crystal; system; method; force pulling the Ta back (at 204.48 fs) [eV/Å]; force pulling the Ta back (at 269.04 fs) [eV/Å]
bare cubic TaN(100); recoil ejection of Ta from the surface, kick along the outward normal to the Ta atom, which has 5 Ta-N bonds to the surface and lies 0.35 Å below the highest atom, 0.77 nm² cell at 0 K, one trajectory after a recoil of 9.477 eV; r2SCAN molecular dynamics; 0.63; 0.31